{"compound": "fluorinated monoclinic HfO2(001), with 7.6 bridging F per nm²", "system": "surface Hf atom (bonded to 4 O and 2 F, and to F of the adsorbate; 1.0 Å below the adsorbate-free surface's top heavy atom) beside intact adsorbed MoF6, coverage 0.95 per nm²", "method": "r²SCAN ΔSCF on r²SCAN+rVV10 geometries", "remark": "its lab check passed, but had no case like this; one of several forms of this termination; the surface is metastable, as it has a lower form; partly dissociated, with a bond stretched by over 18%; its calibration, in a metal, may not carry over; at best metastable, as a reacted form is lower; less sure for a transition metal in a compound", "Hf 4f7/2 core ionization energy (relative to the vacuum level of the surface with no adsorbate, calibrated using one experimental peak) [eV]": 23.49}